Simulation summary

monoclinic Ag2IrLa6 (P2_1/c) by r²SCAN -> silver 4d occupation number per atom 9.7, occupied Ag 4d band centre relative to EF -5.27 eV
hexagonal Au3Yb7 (P6_3mc) by r²SCAN -> Bader partial charge averaged over Yb sites 0.94 e, Bader partial charge averaged over Au sites -2.19 e
monoclinic BaCrCuF7 (Cc) by r2SCAN+U -> magnetic moment 0.20 μ_B/atom
tetragonal CCo2CrGa (P4/mmm) by r²SCAN -> plasma energy 3.51 eV, √⟨v_F²⟩ 2.89 ×10⁵ m/s, λ × ρ0 13.1 ×10⁻¹⁶ Ω m², minimum plasma frequency 3.08 eV, largest intraband plasma frequency 4.25 eV, resistivity × MFP along the best axis 9.42 ×10⁻¹⁶ Ω m²
rhombohedral CaGa4NiRh2 (R-3m) by r²SCAN -> gallium 4p occupation number per atom 2.2, occupied Ga 4p band centre relative to EF -3.58 eV
C15 Fe2Pr by r²SCAN -> CIELAB lightness L* 81, CIE a* 4, CIELAB b* (+ yellow, − blue) 4, colour coordinate C* (CIELAB) 6
trigonal CaCl6NaU (P-31c) by r2SCAN+U -> convex hull distance ΔE_hull 43 meV/atom, volumetric mass density 3.24 g/cm^3
orthorhombic La2Pd2RhScSn3 (Amm2) by r²SCAN -> average QTAIM atomic volume of La 21.7 Å^3, average QTAIM atomic volume of Sc 12.6 Å^3, average QTAIM atomic volume of Rh 21.5 Å^3, average QTAIM atomic volume of Pd 25.4 Å^3, average QTAIM atomic volume of Sn 24.5 Å^3
orthorhombic AgAu2Mg5 (Pbam) by r²SCAN -> plasma energy 6.55 eV, √⟨v_F²⟩ 10.3 ×10⁵ m/s, λ × ρ0 12.3 ×10⁻¹⁶ Ω m², minimum plasma frequency 6.12 eV, largest intraband plasma frequency 6.98 eV, resistivity × MFP along the best axis 11.1 ×10⁻¹⁶ Ω m²
LaRhCuGaSn (P4/nmm), 119Sn Mössbauer spectrum by r²SCAN -> isomer shift (IS) at the Sn site relative to CaSnO3 or SnO2 1.69 mm/s, ΔEQ(Sn) -0.14 mm/s, zz component of the Sn electric-field-gradient tensor in its principal axis system 1.68 ×10²¹ V/m², tin electric field gradient (EFG) asymmetry parameter 0.00
cubic CdNdNi4 (F-43m) by r²SCAN -> unscreened Drude ħω_p 3.17 eV, lowest volume plasmon energy Ep 11.51 eV, plasmonic quality factor −ε1/ε2 at 633 nm 0.47, solar absorptance αs (opaque) 39 %, fraction of daylight transmitted by a 10-nm-thick film 28 %, mean interband ε″ (800–2500 nm) 49
trigonal GeMg6Sn2 (P-3m1) by r²SCAN -> rigidity modulus 39.3 GPa, modulus of elasticity 92.9 GPa, lateral contraction ratio ν 0.18, volumetric mass density 3.46 g/cm^3, bulk modulus 48.7 GPa, AU 0.03
rhombohedral ClCsF6 (R-3m) by r²SCAN -> first-order pressure coefficient of the electronic gap -90.7 meV/GPa, calculated slope of Eg versus the natural logarithm of volume 1.19 eV, calculated volume deformation potential of the minimum direct band gap 0.57 eV, bulk modulus 13.2 GPa
monoclinic AgLiSb2Se4 (P2/m) by r²SCAN -> volume 23.6 Å³ per atom
tetragonal Ag2AlMgSe4 (I-4) by r2SCAN+rVV10 -> silver 4d occupation number per atom 9.8, occupied Ag 4d band centre relative to EF -3.30 eV, aluminum 3p occupation number per atom 1.7, selenium 4p occupation number per atom 4.9, occupied Se 4p band centre relative to EF -2.42 eV
tetragonal AgCa5Rh2 (I4/mcm) by r²SCAN -> (ρλ)_max (worst transport axis) 33.9 ×10⁻¹⁶ Ω m²